CaNiN (P42/mmc)
functional: a learned potential, Reuss's bound at 300 K, on a structure that the potential relaxed and DFT didn't
Reuss bulk modulus at 300 K by a learned potential: 101.3 GPa